Simulation summary

| Formula | Symmetry | Case | Theory | Result |
|---|---|---|---|---|
| Hf4Ta4Ti7Mn | P-43m | - | GGA-PBEsol | formation enthalpy 0.1 eV per atom |
| NaLi2AcP2 | P-3m1 | - | WC | median energy of optical excitations 3.497 eV |
| orthorhombic intermetallic Fe2Mn3Pt2Ni | Pmm2 | +3% biaxial strain in the (001) plane | SCAN+rVV10 | average DOS within approximately ±0.2 eV of the Fermi level 0.935 states/eV per atom; electron spin polarization in an energy window around E_F 2.26 %; maximum site-projected spin moment 3.407 Bohr magnetons |
| orthorhombic intermetallic ZrAu3 | Pmmn | +3% biaxial strain in the (010) plane, other dimensions held | MACE-MPA-0 (machine-learned potential) | strain energy E_s 31.89 meV/atom; average of the two in-plane principal stresses (tension taken as positive) 8.402 GPa |
| hexagonal intermetallic Ti4GaSn | P-6m2 | - | GGA-PBEsol | formation enthalpy -0.4 eV per atom |
| LaPdCuZn | R3m | -1.5% biaxial strain in the (0001) plane, other dimensions held | PET-OMat-S (machine-learned potential) | strain energy E_s 5.168 meV/atom; average of the two in-plane principal stresses (tension taken as positive) -2.844 GPa |
| tetragonal intermetallic Au4Ga | I-42m | - | GGA-PBEsol | average DOS within approximately ±0.2 eV of the Fermi level 0.394 states/eV per atom |
| Sc4SbS3 | I4/mmm | - | r²SCAN | average DOS within approximately ±0.2 eV of the Fermi level 0.489 states/eV per atom |